| crystal | system | theory | remark | surface energy (mean of both faces, relative to the crystal and free HF and H2O at 0 K) [J/m2] | energy relative to the bulk monoclinic (P21/c) phase and free HF and H2O at 0 K [meV per cation] | magnitude of the difference between its faces' vacuum levels [eV] |
|---|---|---|---|---|---|---|
| substrate-free Hf₀.₅Zr₀.₅O₂ film 8 cation layers thick, cut parallel to the (112) plane of the tetragonal P42/nmc crystal | indexed using lattice parameters 3.6, 3.6 and 5.2 Å, Hf planes alternating with Zr planes, 2 exchange(s) of type O → 2 F per 37 Å² on each of the two surfaces | PBEsol on r2SCAN+rVV10 geometries | not checked against measurements; it may have no barrier to the lower form; only metastable | -0.5 | -50.5 | 0.01 |